Within HSE, Li3CuNp2S6 in C2/m is found to have a calculated bandgap of 1.6 eV.